First-principles data

orthorhombic AgAlTeSe in I212121, substitutional magnesium on the aluminum site | r2SCAN+rVV10 with HSE06 band edges | (1−/0) acceptor level above the valence band: 0.10 eV | (1−/0) acceptor level below the conduction band: 1.97 eV